DFT results

IrCoGe2 (space group P21) by PET-OMat-S (machine-learned potential) → formation energy -0.18 eV/atom
LiCdPtSn (space group F-43m) by r²SCAN → formation energy -0.51 eV/atom
Mo2ReS8W (space group Pm, monoclinic) by PBE+D3(BJ) → formation energy -0.85 eV/atom
HfTiTa2Si8 (space group Cm) by LAK (remark: doubtful: it includes the strain energy of another functional's geometry) → formation energy -0.28 eV/atom